{"compound": "Sn5Ge3", "space_group": "Cm", "method": "r2SCAN meta-GGA", "shortest distance from Sn to its first shell of neighbours [Å]": 2.643, "longest distance from Sn to its first shell of neighbours [Å]": 2.838}
{"compound": "O2SnZn", "space_group": "Pm", "method": "r2SCAN meta-GGA", "shortest distance from Sn to its first shell of neighbours [Å]": 2.103, "longest distance from Sn to its first shell of neighbours [Å]": 2.301}
{"compound": "Hf4SnZn", "space_group": "C2/m", "method": "DFT (PBEsol)", "shortest distance from Sn to its first shell of neighbours [Å]": 2.988, "longest distance from Sn to its first shell of neighbours [Å]": 3.644}
{"compound": "ordered Sn0.4Ge0.6S0.4Te0.6", "space_group": "Cm", "method": "r2SCAN meta-GGA", "shortest distance from Sn to its first shell of neighbours [Å]": 2.710, "longest distance from Sn to its first shell of neighbours [Å]": 3.343}
{"compound": "Au3Ag3Sn2", "space_group": "Pm", "method": "DFT (PBEsol)", "shortest distance from Sn to its first shell of neighbours [Å]": 2.960, "longest distance from Sn to its first shell of neighbours [Å]": 3.066}
{"compound": "Ge2Sn", "space_group": "C2/m", "method": "DFT (PBEsol)", "shortest distance from Sn to its first shell of neighbours [Å]": 2.627, "longest distance from Sn to its first shell of neighbours [Å]": 2.815}
{"compound": "K2SnBr6", "space_group": "P21/c", "method": "r2SCAN meta-GGA", "shortest distance from Sn to its first shell of neighbours [Å]": 2.621, "longest distance from Sn to its first shell of neighbours [Å]": 2.635}
{"compound": "Ge9Si2Sn", "space_group": "Cm", "method": "r2SCAN meta-GGA", "shortest distance from Sn to its first shell of neighbours [Å]": 2.574, "longest distance from Sn to its first shell of neighbours [Å]": 2.605}
{"compound": "ordered Sn0.25Ge0.125Si0.625", "space_group": "Cm", "method": "DFT (PBEsol)", "shortest distance from Sn to its first shell of neighbours [Å]": 2.553, "longest distance from Sn to its first shell of neighbours [Å]": 2.692}
{"compound": "O6RuSnSr2", "space_group": "C2/m", "method": "DFT (PBEsol)", "shortest distance from Sn to its first shell of neighbours [Å]": 2.057, "longest distance from Sn to its first shell of neighbours [Å]": 2.065}
{"compound": "Ge6Si5Sn", "space_group": "C2", "method": "DFT (PBEsol)", "shortest distance from Sn to its first shell of neighbours [Å]": 2.588, "longest distance from Sn to its first shell of neighbours [Å]": 2.601}
{"compound": "Ge2SSnTe2", "space_group": "Cm", "method": "DFT (PBE)", "shortest distance from Sn to its first shell of neighbours [Å]": 2.755, "longest distance from Sn to its first shell of neighbours [Å]": 3.369}
{"compound": "Ag4NiPdSn2", "space_group": "Pm", "method": "DFT (PBEsol)", "shortest distance from Sn to its first shell of neighbours [Å]": 2.743, "longest distance from Sn to its first shell of neighbours [Å]": 3.044}
{"compound": "CdSnGe2O7", "space_group": "C2", "method": "r2SCAN meta-GGA", "shortest distance from Sn to its first shell of neighbours [Å]": 2.041, "longest distance from Sn to its first shell of neighbours [Å]": 2.089}
{"compound": "Ag3Cu9Sn4", "space_group": "Pm", "method": "DFT (PBE)", "shortest distance from Sn to its first shell of neighbours [Å]": 2.684, "longest distance from Sn to its first shell of neighbours [Å]": 3.072}
{"compound": "ordered Si0.5Sn0.5", "space_group": "Cm", "method": "DFT (PBEsol)", "shortest distance from Sn to its first shell of neighbours [Å]": 2.575, "longest distance from Sn to its first shell of neighbours [Å]": 2.803}
{"compound": "ordered Sn1.5Ge0.5SiN4", "space_group": "Pm", "method": "DFT (PBEsol)", "shortest distance from Sn to its first shell of neighbours [Å]": 1.977, "longest distance from Sn to its first shell of neighbours [Å]": 2.099}
{"compound": "La2PbSnS6", "space_group": "P21/c", "method": "DFT (PBEsol)", "shortest distance from Sn to its first shell of neighbours [Å]": 2.504, "longest distance from Sn to its first shell of neighbours [Å]": 2.766}
{"compound": "CSi6Sn5", "space_group": "Cm", "method": "DFT (PBE)", "shortest distance from Sn to its first shell of neighbours [Å]": 2.337, "longest distance from Sn to its first shell of neighbours [Å]": 3.292}
{"compound": "Si4GeSn3", "space_group": "Cm", "method": "r2SCAN meta-GGA", "shortest distance from Sn to its first shell of neighbours [Å]": 2.562, "longest distance from Sn to its first shell of neighbours [Å]": 2.713}
{"compound": "MoS6Sn2", "space_group": "C2/m", "method": "rev-vdW-DF2", "shortest distance from Sn to its first shell of neighbours [Å]": 2.556, "longest distance from Sn to its first shell of neighbours [Å]": 2.634}
{"compound": "SnPtSe4", "space_group": "P2/m", "method": "r2SCAN+D3(BJ)", "shortest distance from Sn to its first shell of neighbours [Å]": 2.673, "longest distance from Sn to its first shell of neighbours [Å]": 2.706}